First-principles data

We ran hybrid DFT (HSE06) on the (110) surface of CaAuGa (space group C2/m) (7.8 Å film) and found that its density of states N(E) averaged over approximately E_F ± 0.2 eV is 0.562 states/eV per atom.
When the lanthanum nickel antimonide LaNiSb (space group P6_3/mmc) is calculated with r2SCAN+rVV10, the density of states N(E) averaged over approximately E_F ± 0.2 eV is 0.425 states/eV per atom.
When a (10-10)-oriented NO2Zr8 surface (space group P-3m1) (slab thickness = 11.7 Å) is calculated with HSE03, the density of states N(E) averaged over approximately E_F ± 0.2 eV is 0.723 states/eV per atom.
When the (001) surface of AgAl intermetallic (space group Fd-3m) (slab thickness = 10.0 Å) is calculated with LDA (VWN) (remark: doubtful), the density of states N(E) averaged over approximately E_F ± 0.2 eV is 0.395 states/eV per atom.
When the (10-11) surface of Au4InGa2 intermetallic (space group R-3m) (slab thickness = 3.6 Å) is calculated with HISS, the density of states N(E) averaged over approximately E_F ± 0.2 eV is 0.252 states/eV per atom.
When the (010) surface of CoGa2 (space group Fddd) (8.7 Å film) is calculated with hybrid DFT (HSE06), the density of states N(E) averaged over approximately E_F ± 0.2 eV is 0.474 states/eV per atom.
When CaScTaIr2 intermetallic (space group I-4m2) is calculated with hybrid DFT (HSE06), the density of states N(E) averaged over approximately E_F ± 0.2 eV is 0.533 states/eV per atom.
We ran r2SCAN+rVV10 on CoCu (space group R-3m) and found that its density of states N(E) averaged over approximately E_F ± 0.2 eV is 0.462 states/eV per atom, its average v_F is 5.812 10⁵ m/s, its spin polarization near the Fermi level is -42.44 % and its largest local spin magnetic moment μ_spin is 1.868 μB.
We ran DFT (r2SCAN) on the (110) surface of Hf3Mn2Ag intermetallic (space group P4/mmm) (slab thickness = 6.6 Å) and found that its density of states N(E) averaged over approximately E_F ± 0.2 eV is 0.679 states/eV per atom, its spin polarization near the Fermi level is -31.97 % and its largest local spin magnetic moment μ_spin is 2.920 μB.
We ran MS1 on AgInBi intermetallic (space group Immm) and found that its density of states N(E) averaged over approximately E_F ± 0.2 eV is 0.406 states/eV per atom.
We ran r2SCAN+D3(BJ) on an atomically thin sheet of 4Hb-S2Ta (3 ML) and found that its density of states N(E) averaged over approximately E_F ± 0.2 eV is 0.534 states/eV per atom.
We ran DFT-PBEsol on the (100) surface of Mg2ZrRh intermetallic (space group I4/mmm) (slab thickness = 6.4 Å) and found that its density of states N(E) averaged over approximately E_F ± 0.2 eV is 0.923 states/eV per atom.
When a (100)-oriented slab of rhodium palladium arsenide RhPdAs (roughly 8 angstroms thick, using the ordered phase's crystallographic axes) is calculated with DFT-PBEsol, the density of states N(E) averaged over approximately E_F ± 0.2 eV is 0.534 states/eV per atom.
We ran DFT (r2SCAN) on a (10-10) film of CaHgSn (about 8 Å thick, with Ag for the outermost Hg) and found that its density of states N(E) averaged over approximately E_F ± 0.2 eV is 0.530 states/eV per atom.
When the (11-20) surface of CoCu5Al intermetallic (space group R3m) (slab thickness = 6.4 Å) is calculated with DFT-PBEsol, the density of states N(E) averaged over approximately E_F ± 0.2 eV is 0.557 states/eV per atom, the spin polarization near the Fermi level is -44.15 % and the largest local spin magnetic moment μ_spin is 1.801 μB.
When the (110) surface of RuPt4Pd (space group P4/mmm) (3.9 Å film) is calculated with DFT (r2SCAN) (remark: doubtful), the density of states N(E) averaged over approximately E_F ± 0.2 eV is 1.292 states/eV per atom.